DFT results

According to HSE06-D3(BJ)//r2SCAN+rVV10, the reaction O-H* + Al(OMe)3 → O-Al(OMe)2* + MeOH (first ligand exchange) on hydroxylated α-Al2O3(0001) slab carrying 15.3 bridging OH groups per square nanometre (in-plane supercell area of 1.37 nm²) (remark: r2SCAN+rVV10 missed its lab check on barriers; the path ends above the lowest product, and the step's own rise may be far lower) has an effective barrier with desorption included (largest climb from any state to a later one along the reaction path) of 1.17 eV.